DFT results

r2SCAN+rVV10 run on SrPdNpSe3 [P21/m] finished: mean Bader basin volume (Sr) = 19.2 Å³, mean Bader basin volume (Pd) = 19.4 Å³, mean Bader basin volume (Np) = 20.6 Å³, mean Bader basin volume (Se) = 31.9 Å³
r²SCAN run on Na2YMoO4(PO4) [Ibca] finished: mean Bader basin volume (Na) = 9.9 Å³, mean Bader basin volume (Y) = 11.7 Å³, mean Bader basin volume (Mo) = 11.2 Å³, mean Bader basin volume (P) = 2.7 Å³, mean Bader basin volume (O) = 17.5 Å³